Calculated properties

1. Zn2Mo3O8 (P63mc), Mo 3d5/2 core level: r²SCAN+U binding energy from the valence band top 229.47 eV
2. clinopyroxene MgGeO3 (No. 15), Mg 2p3/2 core level: HSE06 binding energy from the valence band top 47.03 eV
3. alpha-Ga2O3 (R-3c), O 1s core level, reference: IrO2, in space group 136: r²SCAN binding energy from the valence band top 528.27 eV, binding energy shift -1.73 eV, initial state part of the shift -3.48 eV, screening part of the shift 1.75 eV
4. Ca6SnO8 (Fm-3m), Sn 3d5/2 core level: HSE06 binding energy from the valence band top 480.45 eV
5. cubic Y2O3 (Ia-3), Y 3d5/2 core level: HSE06 binding energy from the valence band top 152.83 eV
6. Sn7GeO16 (No. 71), Sn 3d core level, reference: white tin, in space group 141: r²SCAN binding energy from the valence band top 484.72 eV, binding energy shift -0.18 eV, initial state part of the shift -2.02 eV, screening part of the shift 1.84 eV
7. Al3GaAs4 (No. 215), Al 2p core level, reference: aluminium, in space group 225: r²SCAN binding energy from the valence band top 72.70 eV, binding energy shift 0.00 eV, initial state part of the shift -0.63 eV, screening part of the shift 0.62 eV
8. Al2SbAs (No. 115), Al 2p3/2 core level: HSE06 binding energy from the valence band top 72.94 eV
9. In4ZnP4S (No. 160), In 3d5/2 core level: HSE06 binding energy from the valence band top 441.26 eV
10. Mo3WSe8 (No. 187), Mo 3d5/2 core level: HSE06 binding energy from the valence band top 227.00 eV
11. V2Mg3O8 (No. 64), Mg 2p core level, reference: magnesium, in space group 194: r²SCAN binding energy from the valence band top 47.69 eV, binding energy shift -1.81 eV, initial state part of the shift -3.97 eV, screening part of the shift 2.16 eV
12. orthorhombic MoO3, Mo 3d core level, reference: molybdenum, in space group 229: r²SCAN binding energy from the valence band top 230.09 eV, binding energy shift 2.19 eV, initial state part of the shift 0.52 eV, screening part of the shift 1.67 eV